Simulation summary

La2MnSbO7 in Imma
functional: HSE06
calculated E_gap: 1.49 eV

Ca2BaTe3 in P-3m1
functional: r2SCAN+rVV10
hole effective mass in the ab plane: 0.68 m0
m*h,∥c: 0.41 m0

Au4Ba2GeSb3 in P-4m2
functional: r2SCAN+rVV10
formation energy per atom: -0.64 eV atom⁻¹

TiPu2Tl3Te6 in C2/m
functional: r2SCAN+rVV10
modulus of the Pu atomic spin moment with SO coupling: 4.78 μB
modulus of the Ti atomic spin moment with SO coupling: 0.97 μB
net spin magnetic moment including spin–orbit interaction: 10.72 μB per formula unit

KMn2VCl8 in C2/m
functional: HSE06
calculated Eg (direct): 2.72 eV

Ga2Co3Ti in P4/mmm
functional: r2SCAN
ε″ (interband, 3 eV): 21
ε″ (interband, 5 eV): 11

W2CoRh5 in Amm2
functional: r2SCAN
remark: metallic, and in good metals electrons carry most of the heat
K/μ: 2.07
compressional wave velocity: 5.84 km/s
vt: 3.17 km/s
average acoustic velocity: 3.53 km/s
Debye temperature TD: 439 K
κph,min: 1.2 W m⁻¹ K⁻¹

ZnBa2TeO6 in Fm-3m
functional: r2SCAN
m*_DOS (electrons): 0.24 m0
CB effective density of states at room temperature: 2.9e+18 per cm³
energy offset of the second conduction band from the first: 4.15 eV
valence-band hole effective mass: 2.2 m0
effective hole mass for density of states calculations: 7.1 m0
300 K effective density of valence-band states NV: 4.8e+20 per cm³

InPtSr3 in C2/m
functional: r2SCAN
N(EF): 0.52 per eV per atom

BiNiTi3 in P21/m
functional: r2SCAN
remark: metallic, and in good metals electrons carry most of the heat
K/μ: 2.24
compressional wave velocity: 4.67 km/s
vt: 2.47 km/s
average acoustic velocity: 2.76 km/s
Debye temperature TD: 314 K
κph,min: 0.78 W m⁻¹ K⁻¹

Al4Nb3Ti2 in C2/m
functional: r2SCAN
titanium 3d occupation number per atom: 2.9
occupied Ti 3d band centre relative to EF: -1.61 eV
niobium 4d occupation number per atom: 4.4
occupied Nb 4d band centre relative to EF: -1.89 eV
aluminum 3p occupation number per atom: 2.3
occupied Al 3p band centre relative to EF: -3.03 eV

chalcopyrite CuTlS2 in I-42d
functional: r2SCAN
mean Bader basin volume V_Bader of Tl: 24.4 Å^3
mean Bader basin volume V_Bader of Cu: 14.1 Å^3
mean Bader basin volume V_Bader of S: 25.3 Å^3